Simulation summary

Compound; Space group; Method; Remark; Electron effective mass [m₀]
Ba2AuP; Fm-3m; r²SCAN+D3(BJ); -; 0.17
Cu₂HfSe₃; P2₁/m; GGA-PBEsol; doubtful: the gap is so narrow that the bands may be inverted; 0.69
Fr₂KYCl₆; Fm-3m; HSE06; -; 0.39
magnesium germanium nitride; P3m1; r²SCAN; -; 0.16
Ba₂LiAuO₄; P4/mmm; HSE06; -; 0.38
SnGeS₄; P-42c; WC; -; 0.23
Ag2ZnCl4; I-4; GGA-PBEsol; -; 0.35
Mg₄AsPN₆; Cm; GGA-PBEsol; -; 0.33
BGaAl3As5; Imm2; LDA; -; 0.33
ZnPb₃S₃Se; R3m; r²SCAN; -; 0.27
Mg₄ZnSe₅; R3m; PBEsol+U; -; 0.17
Cd₄MgSe₅; I-4m2; TASK; -; 0.18